Compound, Symmetry, System, Functional, Adsorption energy of NH3 calculated with this run's functional [eV]
V4FeMn15N20, "P4/m, No. 83", (001) facet, DFT-r2SCAN, -0.58